DFT results

crystal & case & functional & remark & result \\
\hline
amorphous HfO2 with 6.7 OH per nm² & O atom (in a molecule with no bond to the surface; bonded to S; one of 2 alike) of intact adsorbed MeSO3H, coverage 0.84 per nm² & HSE06 ΔSCF on r2SCAN+rVV10 geometries & not checked against measurements; one small patch, and a learned potential made the glass; at best metastable, as a reacted form is lower & ΔBE(O 1s) relative to gas-phase MeSO3H (O bonded to S) -1.64 eV \\
α-cristobalite SiO$_{2}$(101) slab with single (Q3) silanols at a coverage of 4.9 nm⁻² & C atom (in C2H5Cl3W; bonded to 2 H, C and W) of the adsorbed product of the step O-WCl4* + BEt3 → O-WEtCl3* + BEt2Cl (earlier: WCl5 binds at O-H and loses Cl as HCl), adsorbate coverage of 0.61 per nm² & r2SCAN on r2SCAN+rVV10 geometries & the product may have lower forms & ground-state QTAIM charge of C -0.34 e; QTAIM charge of C in the presence of the core hole, including the hole's charge -1.15 e; ΔN$_{Bader}$ of the adsorbate (core-hole state minus ground state, overestimates charge transfer) 0.16 \\